Computed values

With PBE0-D3(BJ)//ωB97X-D3(BJ) (ωB97X-V for some structures), we obtain for a ligand-exchange intermediate for WOF4(g) + Al(C2H5)3(g) → WO(C2H5)F3(g) + Al(C2H5)2F(g) (singlet, with both the old and the new bonds) (remark: not checked against measurements) an enthalpy at 298 K relative to the separated reactants of -66.8 kJ/mol. With PBEsol on r2SCAN geometries, we obtain for Pd(i) diffusion in IrSi (iridium monosilicide) (Pnma, orthorhombic) (axes b < a < c) (remark: not checked against measurements) a migration barrier (along [010]) of 1.32 eV, a migration barrier (in all three dimensions) of 2.20 eV, a solution energy at the highest saddle (against bulk Pd) of 3.12 eV, an energy of the true interstitial above the lowest form, where it takes a host atom's site of 0.43 eV and a migration barrier as a true interstitial, never resting on a host atom's site of 1.36 eV. Calculations on an O atom (bonded to 2 Al at 1.72 to 1.73 Å and 1 In at 2.24 Å; 2.9 Å from the defect's centre; 0.6 Å into the amorphous In3GaZn2O8 from the interface) at an O vacancy (charge 0; 1.2 Å into the amorphous Al2O3 from the interface) in a stack of bilayer of a-Al2O3 on top of a-In3GaZn2O8 with PBEsol ΔSCF on HSE06 geometries (remark: atoms' shifts narrowly missed their lab check; one small model of the interface) yield a core-level O 1s binding-energy shift (relative to the same atom without the defect) of -0.16 eV, an initial-state part of the O 1s shift (relative to the same atom without the defect) of 0.00 eV and a final-state (screening) part of the O 1s shift (relative to the same atom without the defect) of -0.16 eV. With HSE06 on r2SCAN geometries, we obtain for an O atom (bonded to 3 Ga; 3.12 Å from the defect) at interstitial H (charge -1; as a hydroxyl; nearest metals Ga at 2.5 Å, Ga at 2.5 Å, Ga at 2.7 Å, Ga at 2.9 Å and Ga at 3.1 Å) in amorphous-phase Ga2O3 (remark: such values missed their lab check; a learned potential made the glass; metals trap two of the electrons) a quadrupole coupling C_Q of ¹⁷O of 6.17 MHz. Calculations on S on O's site next to Zr on Si's site in α-quartz SiO2 (P3221) (charge -1, spin 1/2, about C1 symmetry, nucleus: O with 2 Si at 1.60 to 1.63 Å, 3.64 Å from the atom with the most spin) with HSE06 hybrid DFT yield a net p spin on the atom (in its PAW sphere) of 0.005 electrons. With r2SCAN+rVV10, we obtain for the etch step (*Si)(*SiH)2Si(OCH3) + HCl(g) → (*Si)(*SiH)SiCl(OCH3) + *SiH2 (HCl breaking the Si-Si chain bond) on Si(110), with one H on each top Si atom (1.25 nm² cell) (remark: not checked against measurements) an adsorption energy before reaction (negative if bound) of -0.24 eV and a reaction energy (from the separated reactants to the product) of 0.24 eV. With optB86b-vdW on r2SCAN geometries, we obtain for the Cu(Al) defect in NbAl3 (niobium trialuminide) (I4/mmm, tetragonal) (the lowest of the inequivalent sites) (remark: not checked against measurements) a solution energy (against bulk Cu and bulk Al) of 0.56 eV. With rev-vdW-DF2, we obtain for IrH(PF3)3 adsorbed on P-precovered Ir(111) with 5.0 P atoms per nm² (1.61 nm² cell) (remark: this method missed its lab check on clean surfaces) a formation energy (against Ir(s), HF(g), PH3(g) and H2(g)) of -6.62 eV and a change in adsorption energy from the clean surface (positive if weaker) of 1.60 eV. With r2SCAN+rVV10 on rescaled r2SCAN geometries, we obtain for the V_Ru–Cl complex in RuO2 (ruthenium oxide) (P42/mnm, tetragonal) (Cl next to 1 O, including the vacancy's formation, Cl taken from Cl2 gas, removed Ru referred to the pure element) (remark: not checked against measurements; run without spin, though r2SCAN would give the crystal moments) a solution energy (without zero-point energy) of 5.61 eV and a solution energy (with zero-point energy from r2SCAN) of 5.65 eV. With harmonic transition-state theory on RPBE//rev-vdW-DF2, we obtain for the reaction AlH2(acac)* → AlH2* + acac* on Al-terminated Ni2Al3(10-11) (acac: acetylacetonate) (remark: the saddle has no imaginary mode on a rigid slab; the barrier may be far too high, as the path may not begin at the reactant's lowest pose) a log10 of the backward rate constant in s⁻¹ (300 °C, per site at unit coverages) of 8.0 and a log10 of the reaction probability per collision from the gas (300 °C) of -1.7. With r2SCAN+rVV10, we obtain for N2H4/hydroxylated m-HfO2(001), bridging OH density 7.6 nm⁻² (coverage 0.95 per nm², intact) a shortest bond from adsorbate N to surface Hf of 2.46 Å, a shortest hydrogen bond (N-H···O, from the adsorbate's H to the acceptor) of 1.81 Å, a largest change in N-N bond length on adsorption of 0.011 Å and a largest change in N-H bond length on adsorption of 0.011 Å. With r2SCAN meta-GGA, we obtain for an O atom (bonded to 2 Ga and 1 Zn; 2.69 Å from the defect) at an O vacancy holding one H (charge +1; as H on metal; the missing O was bonded to 3 Ga; nearest metals Ga at 1.9 Å, Ga at 2.4 Å, Ga at 2.8 Å, Zn at 2.9 Å and Zn at 3.4 Å) in non-crystalline Ga-Zn oxide of metal composition Ga:Zn = 1:1 (remark: not checked against measurements; a learned potential made the glass; without the cell's charged background, about 0.2 eV higher per unit of positive charge; with the core hole its sign may differ) an initial-state O 1s binding-energy shift (relative to its element's mean in the defect-free film) of 0.28 eV and an initial-state O 1s binding-energy shift (relative to the same atom without the defect) of 0.42 eV. With LAK on r2SCAN geometries, we obtain for an In atom (neighbours O at 2.13, 2.17, 2.17, 2.18 and 2.26 Å; H at 2.13 Å; nearest metal In at 2.92 Å; 2.03 Å from the defect) at an O vacancy holding one H (charge 0; as H on metal; the missing O was bonded to 3 In; nearest metals In at 2.0 Å, In at 2.0 Å, In at 2.3 Å, Zn at 2.8 Å and Zn at 3.0 Å) in amorphous InGaZnO_x (In/Ga/Zn molar ratio 4/2/3) (remark: a learned potential made the glass; it may ionize in a larger cell; this form is never the stable one in HSE06) a net s spin on the atom (in its PAW sphere) of 0.003 electrons, a net p spin on the atom (in its PAW sphere) of 0.005 electrons and a net d spin on the atom (in its PAW sphere) of 0.004 electrons. Calculations on vacancy-mediated migration of Mg in Mo3Al (Pm-3n, cubic) (on Mo's site, paired with a vacancy of Mo) with r2SCAN meta-GGA (remark: not checked against measurements) yield a solute-vacancy binding energy (positive if they attract) of 1.07 eV. Calculations on the etch step (*Ge)2(*GeH)Ge(OCH3) + HCl(g) → (*Ge)2GeCl(OCH3) + *GeH2 (HCl breaking the Ge-Ge dimer bond) on H-terminated Ge(100)-(2×1) (one H per dimer atom) (1.28 nm² cell) with transition-state theory on rev-vdW-DF2//r2SCAN+rVV10 (remark: r2SCAN+rVV10 missed its lab check on barriers; a proton is already shared or passed in the adsorbed state) yield a log10 of the rate constant of crossing the barrier in s⁻¹ (from the adsorbed state, 25 °C) of -9.3, a log10 of the rate constant of crossing the barrier in s⁻¹ (from the adsorbed state, 250 °C) of 0.5 and a log10 of the rate constant of crossing the barrier in s⁻¹ (from the adsorbed state, 600 °C) of 5.7. Calculations on the Ti(Mg)–V(Mg) pair in MgO (magnesia) (charge -1, spin 1/2, about Cs symmetry, nucleus: Mg with 6 O at 2.09 to 2.12 Å, 3.04 Å from the atom with the most spin, mean of 2 alike) with PBEsol on HSE06 geometries (remark: the isotropic part lacks core polarization) yield an isotropic ²⁵Mg hyperfine coupling a of -0.71 MHz and an axial ²⁵Mg hyperfine coupling b (A∥ = a + 2b) of -0.17 MHz. Calculations on boundary diffusion of P in hcp Ru along the (10-13)[1-210] symmetric tilt boundary with RPBE (remark: the same calculation in r2SCAN missed its lab check) yield a migration barrier of the pair of substitutional P and a vacancy on Ru sites (along [1-210]) of 1.72 eV, a migration barrier of the pair of substitutional P and a vacancy on Ru sites (along [30-3-2]) of 2.58 eV, a migration barrier of the P interstitial or interstitialcy (along [1-210]) of 2.35 eV and a migration barrier of the P interstitial or interstitialcy (along [30-3-2]) of 3.51 eV. Calculations on an In atom (neighbours O at 2.07, 2.07, 2.10 and 2.15 Å; H at 1.81 Å; nearest metal Zn at 3.22 Å; 1.81 Å from the defect) at interstitial H (charge -1; as H on metal; nearest metals In at 1.8 Å, In at 1.9 Å, Zn at 2.7 Å, Zn at 3.4 Å and In at 3.4 Å) in amorphous InGaZnO_x (In/Ga/Zn molar ratio 5/1/3) with r2SCAN ΔSCF (remark: not checked against measurements; a learned potential made the glass; usually not the lowest form at this charge; includes a lasting rearrangement of the glass; without the cell's charged background, about 0.2 eV higher per unit of positive charge) yield a core-level In 3d binding-energy shift (relative to its element's mean in the defect-free film) of -0.33 eV. With HSE06 hybrid DFT, we obtain for interstitial Zn in hexagonal La2O3 (P-3m1) (remark: r2SCAN misplaces the host's 4f levels; a lower state may be missing; the host's gap may be too narrow; this method missed its lab check) a transition level above valence band (-3/-4) of 4.86 eV and a transition level below conduction band (-3/-4) of 0.38 eV. Calculations on an N atom (bonded to 2 C and Hf; one of 2 alike) of intact adsorbed Hf(NEtMe)4 on hydroxyl-covered monoclinic ZrO2(-111) with a bridging OH density of 4.5 × 10¹⁴ cm⁻² (coverage 0.75 per nm²) with HSE06 ΔSCF on r2SCAN+rVV10 geometries (remark: its lab check passed, but had no case like this; at best metastable, as a reacted form is lower; a bond of the surface opens) yield a core-level N 1s binding energy (from the vacuum level of the adsorbate-free surface, calibrated to one measured line) of 401.81 eV. With B3LYP-D4/C-PCM, we obtain for the third transition structure of water cleaving the Si-O bond of Si(OSiH3)(OH)2-OH (SiO2 cluster model) in aqueous solution (3 further explicit waters, in pure water, associative path; at this point: 2 H transfers) a Si-O distance (bond to the leaving group) of 1.794 Å and a magnitude of the imaginary frequency of 642 cm-1. With r2SCAN ΔSCF, we obtain for a Ga atom (neighbours O at 1.92, 1.94 and 2.05 Å; H at 1.70 Å; nearest metal Ga at 2.54 Å; 1.7 Å from the defect) at an O vacancy holding one H (charge -1; as H on metal; the missing O was bonded to 2 In and 2 Ga; nearest metals Ga at 1.9 Å, In at 2.1 Å, In at 2.2 Å, Ga at 2.3 Å and Ga at 3.6 Å) in non-crystalline In-Ga oxide of metal composition In:Ga = 1:1 (remark: not checked against measurements; a learned potential made the glass; metals trap two of the electrons, and in HSE06 such forms are almost never as stable as charge +1; without the cell's charged background, about 0.2 eV higher per unit of positive charge) a core-level Ga 2p binding-energy shift (relative to its element's mean in the defect-free film) of -0.74 eV. Calculations on tetragonal (P42/nmc) Hf0.5Zr0.5O2 with Al on 6.25% of the cation sites and F on 3.12% of the anion sites (stress-free, one quasi-random Hf15Zr15Al2O62F2 cell) with r2SCAN+rVV10 yield a density of 8.023 g/cm³ and an effective polar phonon frequency of 204 cm-1. Calculations on an O atom (bonded to 4 In; 2.74 Å from the defect) at an O vacancy with one H 3.5 Å away (charge -1; as H on metal; the missing O was bonded to 2 In and 1 Ga; the metals nearest to the vacant site are In at 1.7 Å, In at 1.8 Å, In at 2.1 Å, In at 3.0 Å and In at 3.6 Å) in amorphous InGaZnO_x (In/Ga/Zn molar ratio 4/1/1) with r2SCAN meta-GGA (remark: such values missed their lab check; a learned potential made the glass; it may ionize in a larger cell; metals trap two of the electrons, and in HSE06 such forms are almost never as stable as charge +1) yield a quadrupole coupling C_Q of ¹⁷O of 3.19 MHz and a field-gradient asymmetry η of 0.76.